Calculated properties

When YSiO [R-3m, no. 166] is calculated with DFT (r2SCAN), the mean on site force constant (Y) is 193 N/m, the mean on site force constant (Si) is 173 N/m and the mean on site force constant (O) is 155 N/m.
When CaMg2WN4 [Pmn2_1, no. 31] is calculated with DFT (r2SCAN), the mean on site force constant (Ca) is 142 N/m, the mean on site force constant (Mg) is 158 N/m, the mean on site force constant (W) is 815 N/m and the mean on site force constant (N) is 276 N/m.